First-principles data

formula  space group  system  theory  remark  result
ZrNiAl-type HfRuP  -  at the r2SCAN equilibrium geometry  DFT-HSE06  -  ρλ along the a axis at constant λ 29.3 ×10⁻¹⁶ Ω m²; ρ₀λ product along c (constant mean free path approximation) 11.5 ×10⁻¹⁶ Ω m²; resistivity times electron mean free path (same λ for all states, from the directional mean of the conductivity) 19.3 ×10⁻¹⁶ Ω m²
rubidium hexabromoantimonate(IV)  Fm-3m  at the r2SCAN equilibrium geometry  DFT-r2SCAN  without dispersion, so weakly bound layers or chains may lie too far apart  product of bulk resistivity and electron mean free path, ρ₀λ, for constant mean free path 65.1 ×10⁻¹⁶ Ω m²
non-crystalline HfO2 confined between the (001) faces of two Ti3AlC electrodes  -  Al atom (bonded to 1 O at 1.85 Å and 7 Ti at 2.85 to 3.22 Å; in the electrode's outer plane) in a stack  LAK ΔSCF on r2SCAN geometries  atoms' shifts narrowly missed their lab check; one small model of the interface; the stack's own moments are left out; the frozen core made Al's shifts 12% off in test molecules  Al 2p BE shift vs. the electrode-interior average 0.71 eV
zincblende GeSi  F-43m  argon at an interstitial site (Ar_i)  DFT-r2SCAN  -  net atomic charge of Ar from Bader analysis, defect charge state 0 -0.22 e
amorphous InGaZnO4 (cooled at 270 K/ps)  -  In atom (bonded to 6 O; 2.58 Å from the defect) at interstitial H (charge +1; as a hydroxyl; nearest metals Zn at 2.3 Å, In at 2.6 Å, Ga at 2.6 Å, Zn at 2.7 Å and In at 3.0 Å)  DFT-r2SCAN  not checked against measurements; a learned potential made the glass; without the cell's charged background, about 0.2 eV higher per unit of positive charge; with the core hole its sign may differ  In 1s XPS binding energy shift (initial-state approximation) referenced to the mean of all In sites in the defect-free film 0.00 eV; defect-induced initial-state shift in the In 1s binding energy of the same atom 0.05 eV
CHF3 adsorbed on fluorinated wurtzite ZnO(10-10), with 11.9 F per nm²  -  coverage 0.75 per nm², intact  rev-vdW-DF2//r2SCAN+rVV10  not checked against measurements; the surface is metastable, as it has a lower form  E_slab+ads − E_slab − E_ads,free -0.24 eV
elementary step AlH3F* + TiF3* → TiHF3* + AlH2F* on Al-terminated Al3Ti(110)  -  -  RPBE//rev-vdW-DF2  this method puts whole depositions too far uphill  surface reaction energy ΔE, each adsorbate in its own cell -0.66 eV
chlorinated monoclinic HfO2(-111), with 9.2 Cl per nm²  -  reaction Hf(N2H4)* + 4 Cl* → Hf vacancy + HfCl4(N2H4)(g) at a top Hf atom (originally bonded to 4 O and 3 Cl), 1.31 nm² cell  HSE06-D3(BJ)//r2SCAN+rVV10  not checked against measurements; includes the strain of a crowded layer; may include a rearrangement of the surface  desorption energy (E_des) of the etch product 2.53 eV
gas-phase dissociative attachment (e + TiF2(OH)2 → OH + TiF2(OH)⁻)  -  -  ωB97M-V//ωB97X-D3(BJ)  not checked against measurements  thermochemical threshold at 0 K 3.69 eV
CaNiIn4  Cmcm  r2SCAN-relaxed structure, a < c < b  r2SCAN + spin-orbit coupling + Boltzmann transport with a constant mean free path  the same calculation in r2SCAN missed its lab check  effective carrier density derived from the magnitude of the averaged Hall coefficient at 295 K 3.32 ×10²² cm⁻³; Hall mobility μ_H at 295 K per nanometer of mean free path 1.15 cm²/(V s)
dissociation of adsorbed SiCl2(CH3)2 into adsorbed SiCl(CH3)2 and Cl on W(110)  -  -  rev-vdW-DF2  this method missed its lab check  activation barrier relative to the adsorbed reactant 0.41 eV; E_a,app (from the gas-phase reactant) -0.29 eV
dissociation of adsorbed BC into adsorbed B and C on the (10-15) surface of ruthenium  -  -  rev-vdW-DF2  not checked against measurements  surface reaction energy ΔE, each adsorbate in its own cell -0.14 eV